Simulation summary

When Au5Zn3 (P4/mmm) (+1.5% biaxial strain in the (001) plane) is calculated with HSE, the density of states within about 0.2 eV of the Fermi energy is 0.198 states/eV per atom.
When Ti3CoS6 (R-3) is calculated with vdW-DF3-opt1, the density of states within about 0.2 eV of the Fermi energy is 0.516 states/eV per atom.
We ran LAK on ZrAu2Al (P63/mmc) and found that its density of states within about 0.2 eV of the Fermi energy is 0.482 states/eV per atom.
When NbS (P-6m2) (-0.75% uniaxial strain along [1-100]) is calculated with r2SCAN+D3(BJ), the density of states within about 0.2 eV of the Fermi energy is 0.582 states/eV per atom, the mean Fermi velocity ⟨vF⟩ is 5.935 10⁵ m/s, the E(ε) − E(0) is 0.644 meV atom⁻¹ and the uniaxial normal stress (compression negative) is -1.890 GPa.
We ran HSE on YSc2S3 (P-3m1) and found that its density of states within about 0.2 eV of the Fermi energy is 0.419 states/eV per atom.
When Ru3Ge (P63/mmc) (on the lattice of Fe3Ge) is calculated with LDA, the density of states within about 0.2 eV of the Fermi energy is 1.245 states/eV per atom.
When rutile vanadium dioxide (+1.5% shear strain between [001] and [100]) is calculated with PBEsol+U (remark: doubtful: the run may have ended in a false, metastable or unconverged electronic or spin state), the density of states within about 0.2 eV of the Fermi energy is 0.174 states/eV per atom, the spin polarisation in the vicinity of the Fermi level is 100 %, the maximum site-projected spin moment is 1.003 μB and the shear stress is 1.249 GPa.
We ran SCAN on Ni3Pb4 (R-3m) and found that its density of states within about 0.2 eV of the Fermi energy is 0.504 states/eV per atom.
We ran r²SCAN on YFe2 (Fd-3m) and found that its density of states within about 0.2 eV of the Fermi energy is 1.053 states/eV per atom, its spin polarisation in the vicinity of the Fermi level is -70.81 % and its maximum site-projected spin moment is 2.506 μB. In the lab, it shows an ordered moment of 1.77 μB (cubic, for Fe, from net magnetization and neutron Y moment).
When Zr4FeCu3 (P4/mmm) is calculated with PBEsol+SOC, the density of states within about 0.2 eV of the Fermi energy is 1.138 states/eV per atom, the maximum site-projected spin moment is 1.042 μB and the max. abs. orbital moment on a single atom is 0.028 μB.
We ran LAK on HfWCSi (R3m) and found that its density of states within about 0.2 eV of the Fermi energy is 0.232 states/eV per atom and its mean Fermi velocity ⟨vF⟩ is 3.818 10⁵ m/s.
We ran HSEsol on WCuNi6 (P4/mmm) and found that its density of states within about 0.2 eV of the Fermi energy is 0.384 states/eV per atom.